compound  space group  case  method  remark  result
ZnCu2O4  I41/amd, tetragonal  biaxial ε∥ = +2%, (110) plane  PBE  -  strain-induced change in total energy 1.275 meV per atom; average in-plane normal stress (+ tensile, − compressive) 1.288 GPa
Ni3Ru7  Amm2, orthorhombic  biaxial ε∥ = +1.6%, (100) plane  r²SCAN  -  volume per atom 13.0 Å³/atom
MoSiO4  Cmmm  -  LDA  -  magnetic moment per atom 0.00 μB per atom
VSnS2Se2  P3m1  +1.6% biaxial strain in the (0001) plane  rev-vdW-DF2  -  volume per atom 22.0 Å³/atom
Sn3PbCo3Mn  R3, rhombohedral  -  PBEsol  -  average DOS within approximately ±0.2 eV of the Fermi level 0.831 states/eV per atom; spin polarization ratio near the Fermi energy -49.72 %; maximum site-projected spin moment 2.478 μB
Mg5In  P-62m  +2.4% biaxial strain in the (0001) plane, other dimensions held  PBEsol  doubtful  average DOS within approximately ±0.2 eV of the Fermi level 0.433 states/eV per atom
germanium carbide  P3m1, trigonal  -  r²SCAN  -  a-axis length 3.226 Å; lattice parameter c 26.42 Å; density ρ 5.903 g/cm³; average nearest-neighbor distance 1.976 Å; minimum distance from Ge to its nearest neighbors 1.976 Å; distance from Ge to its farthest first-shell neighbor 1.987 Å
Ti2RbPCl6  P4/mmm, tetragonal  -  PBEsol  -  density ρ 3.031 g/cm³; average nearest-neighbor distance 2.621 Å; a-axis length 4.894 Å; lattice parameter c 9.718 Å; ⟨dNN⟩ (Ti site, 6-fold coordination) 2.445 Å